Calculated properties

DFT (PBEsol) gives 6-atom Mn cluster on the Cu(100) surface (unreacted with the surface) (remark: the same calculation in r2SCAN+rVV10 missed its lab check; a larger cell may hold a lower, longer shape) an E_upright/heaped − E_flat of 0.75 eV.